orthorhombic La₂CuPtAu₂Ge₄ (space group C222)
functional: vdW-DF-C09
remark: doubtful: it includes the strain energy of another functional's geometry
formation energy per atom: -0.65 eV atom⁻¹

Ag2CuAl (space group Pmmm)
functional: GGA-PBEsol
formation energy per atom: -0.03 eV atom⁻¹

tetragonal ordered InP₀.₅As₀.₂₅Sb₀.₂₅ (space group P4̄m2)
functional: r²SCAN
formation energy per atom: -0.31 eV atom⁻¹

Ta3Ga4 (space group Immm)
functional: GAM
formation energy per atom: -0.27 eV atom⁻¹

Ga4AlN4Sb (space group R3m)
functional: PET-OMAD-S (machine-learned potential)
formation energy per atom: -0.52 eV atom⁻¹

rhombohedral tristrontium dibismuthide (Sr₃Bi₂) (space group R3̄)
functional: PET-OMat-S (machine-learned potential)
formation energy per atom: -0.89 eV atom⁻¹

rhombohedral Al₇P₂As₃Bi₂ (space group R3m)
functional: GGA-PBEsol
formation energy per atom: -0.25 eV atom⁻¹

monoclinic ordered Hf₀.₅Ti₀.₅Ge (space group P2/m)
functional: GGA-PBEsol
formation energy per atom: -0.54 eV atom⁻¹